First-principles data

surface formed by adsorbing HBr on bare rutile TiO$_{2}$(110) at an areal density of 5.2 nm⁻², 1.15 nm² cell
functional: r²SCAN+rVV10
remark: a rebuilt layer, which a real surface needn't reach; sensitive to the slab's thickness
mean Bader charge of surface Ti bonded to 1 added Br, after modification: 2.30 e
mean d(Ti–O) of intact back bonds, post-modification, surface Ti with 1 added Br: 1.947 Å